Compound  Symmetry  Functional  Result
monoclinic RuBa₂F₈  C2/m, #12  r²SCAN  nearest-neighbour bond length d(Ru–F) 1.87 Å; nearest-neighbour bond length d(Ba–F) 2.56 Å
monoclinic C₁₄H₉CuNO₅  P2₁, #4  r²SCAN+rVV10  volume 9.4 A^3/atom
triclinic SrVP₂O₈  P-1, #2  r²SCAN+U shifted to the HSE06 gap  direct optical absorption onset E_onset at 1 μm⁻¹ 3.28 eV; theoretical blueshift of the absorption onset from the bandgap 0.05 eV; direct optical absorption onset E_onset at 10 μm⁻¹ 4.20 eV; α at 589 nm (direct transitions only) 0.00 per μm; photovoltaic efficiency limit of a 0.5 μm film from direct optical transitions 1.7 %
triclinic Sn₂MnRbCl₈  P-1, #2  r²SCAN+U+rVV10  mh* at 16° from [11−1] 0.96 m_e; mh* at 20° from [1−1−1] 1.4 m_e; hole effective mass mh* at 8° from [100] 4.0 m_e
monoclinic HfGaRbSe₃  P2₁/m, #11  HSE06  theoretical minimum direct band gap 0.53 eV; theoretical Eg^SOC 0.49 eV; theoretical min. direct gap (incl. SOC) 0.53 eV
orthorhombic AgY₃  Immm, #71  r²SCAN  Vzz at the Ag nucleus -5.74 ×10²¹ V/m²; ηQ(Ag) 0.30
monoclinic Zn₂AuZr₂  C2/m, #12  r²SCAN  Zr 4d partial density of states at the Fermi level per eV per Zr atom 1.30; Au 5d partial density of states at the Fermi level per eV per Au atom 0.13; Zn 3d partial density of states at the Fermi level per eV per Zn atom 0.020
tetragonal PdZnF₄  I-4, #82  r²SCAN  E_hull 126 meV atom⁻¹; cohesive energy Ec 3.39 eV per atom; density ρ 5.15 g/cm³
tetragonal Al₄Th₈H₁₁  P-42m, #111  r²SCAN  average QTAIM charge of Th 1.49 e; average QTAIM charge of Al -1.09 e; average QTAIM charge of H -0.69 e
trigonal RhKTe₂  P-3m1, #164  r²SCAN+rVV10  volume 27.7 A^3/atom
Y3Mg4Ag4  Immm  r²SCAN  stiffness coefficient c11 73.0 GPa; stiffness coefficient c12 59.9 GPa; stiffness coefficient c13 53.3 GPa; stiffness coefficient c22 70.5 GPa; stiffness coefficient c23 43.6 GPa; stiffness coefficient c33 79.2 GPa
cubic PdCd₆O₈  Fm-3m, #225  r²SCAN shifted to the HSE06 gap  α at 589 nm (direct transitions only) 0.00 per μm; photovoltaic efficiency limit of a 0.5 μm film from direct optical transitions 1.7 %